First-principles data

| Formula | Space group | System | expt. | Functional | Result |
|---|---|---|---|---|---|
| Mo₃N₂ | R3̄m, no. 166 | interstitial H | - | r2SCAN | change of the cell's net moment with one H atom added 0.00 μB |
| Bi(OH)₂F | Pmmn, no. 59 | - | - | r2SCAN+D4 | magnetic moment 0.00 μB per atom |
| Cu₇InAl₆O₁₄ | R3̄, no. 148 | - | - | r2SCAN | shear modulus 78 GPa; Young's modulus 204 GPa |
| perovskite LaScO₃ | - | (100) surface | - | r2SCAN | semilocal ionisation energy 6.20 eV; semilocal electron affinity 1.70 eV |
| Ti₂ReAl | Fm3̄m, no. 225 | (110) surface | - | PBEsol | work function 4.55 eV |
| La9Gd3OCl34 | Pm | - | - | HSE06 | calculated least direct gap 5.40 eV |
| Hf₆TiN₈ | P6₃mc, no. 186 | (101̄1) surface | - | r2SCAN | adsorption energy of whole H2 in r2SCAN -0.25 eV |
| Sc₃GeSi₄ | Amm2, no. 38 | (010) surface | - | RPBE | adsorption energy of whole N2 in RPBE -0.29 eV |
| Zn₁₅Sn₈GeSi₈As₃₂ | P4̄, no. 81 | (101) surface | - | r2SCAN | surface energy 0.62 J/m² |
| BaCa₂(O₂)₃ | P1̄, no. 2 | - | - | r2SCAN | calculated band gap 3.52 eV |
| BiPdZr8As3Te8 | R-3m | - | - | r2SCAN | density 7.00 g/cm³; cohesive energy 4.77 eV/atom; states at Fermi level 0.55 per eV per atom |
| Au₅Zn | C2/m, no. 12 | - | - | r2SCAN | volume 16.9 Å³ per atom |
| MgB4 | Pnma | - | - | r2SCAN+rVV10 | shear modulus 119 GPa; Young's modulus 289 GPa |
| MnHf₂₉N₄₀ | Cm, no. 8 | neutral vacant N site | - | r2SCAN | change of the net moment by a vacancy 1 μB |
| Cu₃POSe₃ | Cm, no. 8 | - | - | HSE06 | formation energy -0.48 eV per atom |
| Ti₆Ru₆OsAl | R3̄, no. 148 | (43̄1̄1) surface | - | r2SCAN | surface energy 3.12 J/m² |
| Mo₃O₂S₄ | Cm, no. 8 | - | - | r2SCAN | density 4.78 g/cm³; energy above competing phases 54 meV/atom; cohesive energy 5.12 eV/atom |
| LiMgInS₃ | Imm2, no. 44 | - | - | r2SCAN+rVV10 | binding energy of a hydrogen-like acceptor 40.6 meV; orbital radius of a hydrogen-like acceptor 8.4 Å; binding energy of a hydrogen-like donor 22.9 meV; orbital radius of a hydrogen-like donor 15.4 Å; static permittivity that screens a point charge 20.2 |
| SrY₄Si₃O₁₃ | P2₁/m, no. 11 | (010) surface | - | r2SCAN | surface energy 1.17 J/m² |
| tetragonal Fe2B | I4/mcm | - | bulk modulus 164 GPa | r2SCAN | bulk modulus 240 GPa |
| CuP₂O₆ | C2/c, no. 15 | (100) surface | - | r2SCAN+U+rVV10 | ionization energy 8.10 eV |
| Ag₈Ru₈O₂₇ | C222, no. 21 | - | - | r2SCAN | density 6.78 g/cm³; energy above competing phases 25 meV/atom; cohesive energy 4.22 eV/atom; states at Fermi level 0.40 per eV per atom |
| SeS₃ | P2₁, no. 4 | - | SeS3 (phase not stated): density 2.44 g/cm³ | r2SCAN+rVV10 | density 2.70 g/cm³; energy above competing phases 51 meV/atom; cohesive energy 2.93 eV/atom |
| Rh₂Au₂Hg₂Cd₃ | Cmmm, no. 65 | - | - | PBEsol | magnetic moment 0.00 μB per atom |